## the reactant complex of the gas-phase protolysis Al(CH3O)F2 + CH3OH → Al(CH3O)2F + HF, singlet
ωB97X-D3(BJ) results
interatomic distance R(Al-F) for the bond cleaved during the reaction: 1.67 angstrom
bond order (Mayer) of the Al–F bond broken on going from reactants to products: 1.05
interatomic distance R(H-O) for the bond cleaved during the reaction: 0.97 angstrom
bond order (Mayer) of the H–O bond broken on going from reactants to products: 0.92
r_Al–O (bond formed during the reaction): 1.92 angstrom
Mayer bond index of the Al-O bond that the reaction creates: 0.55